Computed values

WMoRh2 (space group P4/mmm) | SOGGA | calculated band gap: 0.0 eV